H2O* → OH* + H* on Mo(321) precovered with 10.8 F/nm², lateral cell area: 1.11 nm² | r2SCAN+rVV10//rev-vdW-DF2 (remark: the same calculation in rev-vdW-DF2 missed its lab check on clean surfaces' barriers; the barrier may be too high, as the path starts above the reactants' lowest state; the layer rearranges into a higher form than its reference, and a lower one may exist) | ETS − EIS, with the adsorbed reactant as initial state 0.84 eV | reverse activation energy relative to the separately adsorbed products 1.75 eV | apparent activation energy relative to the gas-phase reactant 0.24 eV
reaction AlCpI2* → AlI2* + (Cp)* on Al-terminated Ni2Al3(10-11) | RPBE//rev-vdW-DF2 (remark: an adsorbate's ring lies on the surface, and has nearly left its metal) | ETS − EIS, with the adsorbed reactant as initial state 0.66 eV
cyclo[C(CHC)CH(O)CHCCH]* → CHCCHCH(O)CCHC* on Rh(100) | RPBE//rev-vdW-DF2 | ETS − EIS, with the adsorbed reactant as initial state 0.67 eV
reaction Ni(acac)2* → Ni(acac)* + acac* on Al/Ni-terminated NiAl(110) precovered with 7.3 CH3 per nm², 1.64 nm² cell, acac: acetylacetonate | RPBE//rev-vdW-DF2 (remark: the layer rearranges into a higher form than its reference, and a lower one may exist; getting through the layer probably has a higher barrier; DFT didn't follow the whole path; the reactant is unbound in this method, so this means little) | ETS − EIS, with the adsorbed reactant as initial state 1.75 eV
reaction Ni(CH2CHCH2)2* → Ni(CH2CHCH2)* + CH2CHCH2* on Si-terminated NiSi2(111) precovered with 5.2 CH3 per nm², lateral cell area: 1.15 nm² | r2SCAN+rVV10//rev-vdW-DF2 (remark: the same calculation in rev-vdW-DF2 missed its lab check on clean surfaces' barriers; the barrier may be too high, as the path starts above the reactants' lowest state; the saddle has no imaginary mode on a rigid slab) | ETS − EIS, with the adsorbed reactant as initial state 0.46 eV | apparent activation energy relative to the gas-phase reactant -1.44 eV | transition-state destabilization relative to the clean surface, both energies referenced to the gas (positive = less stable) 1.58 eV
the reaction SiClF3* → SiClF2* + F* on Si/Ti-terminated Ti5Si3(0001) | optB88-vdW//rev-vdW-DF2 (remark: the same calculation in rev-vdW-DF2 missed its lab check; the program warned about an electronic state; the barrier may be too low, as DFT didn't follow the whole path) | ETS − EIS, with the adsorbed reactant as initial state 0.11 eV | apparent activation energy relative to the gas-phase reactant -1.75 eV
the reaction CH3CH2I* → CH3CHI* + H* on Ru(0001) precovered with 1.9 chd per nm², 1.59 nm² cell, chd: 1,3-cyclohexadiene | r2SCAN+rVV10//rev-vdW-DF2 (remark: the same calculation in rev-vdW-DF2 missed its lab check on clean surfaces' barriers; only an estimate, as no saddle converged; further bonds break past the saddle; the top lies below the separated reactants or products) | ETS − EIS, with the adsorbed reactant as initial state 0.61 eV
cyclo[CCHCH(O)CHCH]_ads → cyclo[CCCHCH(O)CH]_ads + H_ads at the iridium (100) surface | rev-vdW-DF2 (remark: this method missed its lab check) | ETS − EIS, with the adsorbed reactant as initial state 0.49 eV